Simulation summary

r2SCAN predicts that tetragonal LaCeCu2O2S2 [P4mm] has a cerium site moment of 0.91 Bohr magnetons. r²SCAN+rVV10 gives rhombohedral PuNCl [R-3m] a plutonium site moment of 3.65 Bohr magnetons and a nitrogen site moment of -0.23 Bohr magnetons.